DFT results

Al2Ru in Fddd, under uniaxial strain of +1.5% in the [010] direction by r2SCAN → volume per atom 13.9 Å^3/atom
Al2MgSe4 in I-42m by r²SCAN+D3(BJ) → min. optical phonon freq. at Γ (imag. as negative) 93.60 1/cm, average high-frequency dielectric constant 5.022, n_avg (long-wavelength limit, mean over directions) 2.241, refractive index difference ne − no -0.074
ZnBeI3Br in P1 by TASK (remark: doubtful) → hole effective mass (harmonic mean over directions) 1.835 m₀
MgGeP2 in P-4m2, -0.5% uniaxial strain along [100] by r2SCAN → length of lattice vector c 5.931 angstrom, crystallographic density Dx 3.022 g/cm^3, average nearest-neighbour interatomic distance 2.391 angstrom, shortest Mg–neighbor distance in the first coordination shell 2.495 angstrom, maximum distance from Mg to its first-shell neighbors 2.497 angstrom, mean ε_trans 0.099 %; vs experimental value: unstrained MgGeP2 (sphalerite, F-43m): density = 2.92 g/cm³ (298 K, X-ray)